Simulation summary

When W2C3 in P63/mmc is calculated with vdW-DF-cx, the DOS within ~0.2 eV of E_F is 0.172 states/eV per atom.

When Pb5S4Se in I4/mmm is calculated with DFT (PBEsol), the volume is 26.3 Å³/atom.

We ran WC on YCuSn in P6₃mc (lattice fixed to that of YAuSn) and found that its DOS within ~0.2 eV of E_F is 0.165 states/eV per atom.

When Na₂InSbBr₆ in R3 is calculated with DFT (PBEsol), the electron effective mass m* is 0.80 m₀.

We ran r2SCAN meta-GGA on In₂SeS in R3m (lattice fixed to that of Y₂SeS) and found that its DOS within ~0.2 eV of E_F is 0.115 states/eV per atom.

We ran r2SCAN-L on Hf₂Ru in P3̄m1 and found that its E_f is -0.32 eV atom⁻¹.

When V4MoAl in P4/mmm is calculated with r2SCAN meta-GGA, the volume is 13.9 Å³/atom.

We ran HSE06 hybrid DFT on Pt₂AgB in P3̄m1 and found that its E_f is -0.20 eV atom⁻¹.